[optB88-vdW//rev-vdW-DF2] reaction Cu(CH3)* + H* → Cu* + CH4* on Al/Cu-terminated θ-CuAl2(101) (remark: this method puts whole depositions too far uphill): reaction energy (each species adsorbed separately) = -0.45 eV
[optB88-vdW//rev-vdW-DF2] the reaction H2O2* → 2 OH* on Ir(111) precovered with 1.9 (MeCp) per nm², 1.61 nm² cell (remark: not checked against measurements): reaction energy (each species adsorbed separately) = -2.55 eV
[r²SCAN+rVV10//rev-vdW-DF2] ligand release Al(N(CH3)2)Br2* → AlBr2* + N(CH3)2* on the Al-terminated D023 ZrAl3(110) slab (remark: this method puts whole depositions too far uphill): reaction energy (each species adsorbed separately) = 0.03 eV
[HSE06-D3(BJ)//r²SCAN+rVV10] fivefold-coordinated site on ScF3(100), ligand transfer F* + AlCl(CH3)2 → Cl* + AlF(CH3)2, which hands Cl to a top Sc atom (originally bonded to 5 F; already with 1 Cl in place of as many F), simulation cell with a 1.62 nm² cross-section parallel to the surface (remark: not checked against measurements; other bonds change too): reaction energy (from the most strongly bound state found to the separated products) = 2.57 eV